{"formula": "HfCrTaN3", "sg": "P3m1", "xc": "DFT (LDA)", "volume [A^3/atom]": 9.8}
{"formula": "trigonal ordered HgS0.5Se0.5", "sg": "P3m1, #156", "xc": "PBEsol+D3", "volume [A^3/atom]": 26.9}